| Crystal | Symmetry | System | Functional | N(E) within ~0.4 eV of E_F [states/eV per atom] |
|---|---|---|---|---|
| Ta2TiC3 | C2/m, no. 12 | - | SCAN | 0.285 |
| Pt4AlTlP3I3 | P3m1 | -3% uniaxial strain along [0001] | DFT (PBE) | 0.410 |
| Co3NiSi8 | Pmmm, no. 47 | +3% uniaxial strain along [100] | DFT (PBEsol) | 0.284 |
| TaWCN | P31m, no. 157 | on the lattice of TaNbCN | DFT (r2SCAN) | 0.104 |